First-principles data

Crystal & Symmetry & Theory & Hole conductivity effective mass (directional harmonic mean) [m_e] & CsRb2Au3Sb2–CsRb2Au3As2 mixing energy (R-3m endmembers as reference) [meV atom⁻¹] \\
\hline
ordered CsRb2Au3Sb0.5As1.5 & Pm, no. 6 & AM05 & 0.630 & 1.649 \\